Calculated properties

TaNb3S10 (#1) by PBEsol → excess enthalpy over a mechanical mixture of C2/c Ta2S5 and C2/c Nb2S5 -0.293 meV per atom
Ta3NbS10 (#1) by HSE06 (remark: doubtful: it includes the strain energy of another functional's geometry) → excess enthalpy over a mechanical mixture of C2/c Ta2S5 and C2/c Nb2S5 0.782 meV per atom